{"formula": "β-Si₃N₄", "case": "B–P defect pair (B_Si–P_Si), charge -1, spin 1/2, about C1 symmetry, nucleus: Si with 4 N at 1.72 to 1.74 Å, 3.15 Å from the atom with the most spin", "xc": "HSE06", "remark": "this charge is never the stable one", "spin density integrated over the atom's Voronoi cell [electrons]": 0.027, "s-orbital spin population in the atom's PAW sphere [electrons]": 0.009, "site-projected net spin of p character (PAW sphere) [electrons]": 0.013, "d-projected spin magnetization within the atom's PAW sphere [electrons]": 0.002}
{"formula": "3C-SiC", "sg": "F-43m", "case": "vacancy of Si next to interstitial H, 3C polytype, charge 0, spin 3/2, about C3v symmetry, nucleus: Si with 4 C at 1.85 to 1.90 Å, 1.85 Å from the atom with the most spin, mean of 3 alike", "xc": "r2SCAN on HSE06 geometries", "remark": "a state with opposed spins is lower; not HSE06's ground state", "spin density integrated over the atom's Voronoi cell [electrons]": 0.006}
{"formula": "c-Si", "case": "Au–H defect pair (Au_Si–Hᵢ), charge 0, spin 1, about Cs symmetry, nucleus: Si with 4 Si at 2.36 Å, 5.97 Å from the atom with the most spin, mean of 2 alike", "xc": "PBEsol on HSE06 geometries", "remark": "the ground state is unsure", "spin density integrated over the atom's Voronoi cell [electrons]": 0.035}
{"formula": "monoclinic HfO2", "sg": "P21/c", "case": "interstitial Mo, charge -1, spin 1/2, about C1 symmetry, nucleus: Hf with 7 O at 2.03 to 2.26 Å, 3.59 Å from the atom with the most spin", "xc": "r2SCAN on HSE06 geometries", "spin density integrated over the atom's Voronoi cell [electrons]": 0.005}
{"formula": "α-quartz SiO₂", "case": "F–H defect pair (F_O–Hᵢ), charge -1, spin 1/2, about C1 symmetry, nucleus: F with 1 Si at 1.68 Å, part of the defect, 2.79 Å from the atom with the most spin", "xc": "PBEsol on HSE06 geometries", "remark": "this charge is never the stable one", "spin density integrated over the atom's Voronoi cell [electrons]": 0.043}
{"formula": "zinc-blende SiGe", "sg": "F-43m", "case": "vacancy of Si next to interstitial H, an ordered alloy, charge -1, spin 1, about C3v symmetry, nucleus: Si with 4 Ge at 2.40 to 2.41 Å, 6.19 Å from the atom with the most spin, mean of 6 alike", "xc": "DD-PBE0 on HSE06 geometries", "spin density integrated over the atom's Voronoi cell [electrons]": 0.018}
{"formula": "c-In₂O₃", "case": "N–Si defect pair (N_O–Si_In), charge +1, spin 1/2, on the In site with 6 O at a mean 2.19 Å, about C1 symmetry, nucleus: In with 1 N at 2.12 Å and 4 O at 2.17 to 2.22 Å, 2.12 Å from the atom with the most spin", "xc": "PBEsol on HSE06 geometries", "remark": "this charge is never the stable one", "spin density integrated over the atom's Voronoi cell [electrons]": -0.004}
{"formula": "sinoite (Si₂N₂O)", "case": "C–vacancy defect pair (C_N–Vac_N), charge -1, spin 1/2, about C1 symmetry, nucleus: Si with 1 O at 1.64 Å and 2 N at 1.72 to 1.75 Å, with the most spin", "xc": "PBEsol on HSE06 geometries", "spin density integrated over the atom's Voronoi cell [electrons]": 0.383}
{"formula": "monoclinic ZrO₂", "sg": "P2₁/c", "case": "O vacancy defect (Vac_O), charge -1, spin 1/2, on the O site with 4 Zr at a mean 2.21 Å, about C1 symmetry, nucleus: Zr with 6 O at 2.11 to 2.22 Å, 3.31 Å from the atom with the most spin", "xc": "PBEsol on HSE06 geometries", "spin density integrated over the atom's Voronoi cell [electrons]": 0.175}
{"formula": "InGaZnO4", "sg": "P2/m", "case": "Hf on In's site next to interstitial O, Ga and Zn ordered in rows, charge +2, spin 1/2, on the In site with 6 O at a mean 2.19 Å, about Cs symmetry, nucleus: O with 1 Zn at 2.03 Å, 1 Hf at 2.17 Å and 2 In at 2.17 to 2.19 Å, 2.67 Å from the atom with the most spin, mean of 2 alike", "xc": "r2SCAN on HSE06 geometries", "spin density integrated over the atom's Voronoi cell [electrons]": 0.023}
{"formula": "wurtzite AlN", "case": "H–N defect pair (Hᵢ–Nᵢ), charge -1, spin 1/2, about Cs symmetry, nucleus: Al with 4 N at 1.76 to 1.92 Å, 1.76 Å from the atom with the most spin", "xc": "PBEsol on HSE06 geometries", "remark": "this charge is never the stable one", "spin density integrated over the atom's Voronoi cell [electrons]": 0.002}
{"formula": "zinc-blende GaAs", "sg": "F-43m", "case": "vacancy of Ga, charge -2, spin 1/2, about C3v symmetry, nucleus: Ga with 4 As at 2.45 to 2.46 Å, 4.73 Å from the atom with the most spin, mean of 3 alike", "xc": "DD-PBE0 on HSE06 geometries", "remark": "sensitive to the k-mesh", "spin density integrated over the atom's Voronoi cell [electrons]": -0.001}
{"formula": "cubic GaP", "case": "interstitial P (Pᵢ), charge 0, spin 1/2, about Cs symmetry, nucleus: Ga with 4 P at 2.33 to 2.41 Å, 2.78 Å from the atom with the most spin, mean of 2 alike", "xc": "r2SCAN on HSE06 geometries", "spin density integrated over the atom's Voronoi cell [electrons]": 0.015}
{"formula": "wurtzite GaN", "case": "Ni interstitial (Niᵢ), charge +1, spin 1/2, about Cs symmetry, nucleus: Ga with 4 N at 1.90 to 2.10 Å and 1 Ni at 2.31 Å, 2.31 Å from the atom with the most spin, mean of 2 alike", "xc": "PBEsol on HSE06 geometries", "spin density integrated over the atom's Voronoi cell [electrons]": 0.001}